DFT results

Within DFT-HSE06, LiSrP (space group P4/nmm) is found to have a calculated band gap of 1.55 eV.

Within HSE12+SOC, Ir2PdGa3 (space group P4/mmm) is found to have a calculated band gap of 0.00 eV.

Ca2Pd (space group I4/mcm) was studied in DFT-HSE06 (remark: doubtful: it includes the strain energy of another functional's geometry), where its formation enthalpy equals -0.56 eV/atom.

Within DFT-HSE06, AgCdIrH6 (space group F-43m) is found to have a formation enthalpy of -0.05 eV/atom.

Within MACE-MPA-0 (machine-learned potential), Ga2AlN2P (space group Imm2) is found to have a B0 of 105 GPa.

Within MEAM (force field), L12 CoPt3 (+1.5% isotropic strain within the (001) plane) (remark: without LO-TO splitting) is found to have an ω_max(Γ) of 207 cm⁻¹.

Within MACE-MPA-0 (machine-learned potential), InGaS2 (space group P21/m) (+1.6% isotropic strain within the (010) plane) is found to have a lowest zone-center optical phonon frequency (negative if imaginary) of 24.83 cm⁻¹.

CdHgZn2S4 (space group R3m) was studied in DFT-r2SCAN, where its average electron effective mass equals 0.14 m0.

Within DFT-HSE06, Cs2KSbF6 (space group Fm-3m) is found to have a cell volume per atom of 21.9 A^3/atom.

LaAu2Zn2 (space group I4/mmm) was studied in HISS+SOC (remark: without LO-TO splitting), where its ω_max(Γ) equals 160 cm⁻¹.

Br2ICl (space group C2/m) (+3% isotropic strain within the (001) plane) was studied in r2SCAN+D3(BJ) (remark: doubtful: it relaxed to a cell whose proportions differ from the given one's by over 8%), where its cell volume per atom equals 33.6 A^3/atom.

Within DFT-PBEsol, TaRhIrAl (space group Pmmm) is found to have a calculated band gap of 0.00 eV.